DFT results

HSE06 ΔSCF on r2SCAN geometries run on zinc blende cadmium(II) telluride, silver–indium complex (Ag_Cd–In_Cd), charge 0, atom: Ag with 4 Te at 2.78 to 2.82 Å, part of the defect (remark: such values missed their lab check, which had only other elements) finished: core-level Ag 3d binding-energy shift (relative to Ag on Cd's site at charge -1) = 0.32 eV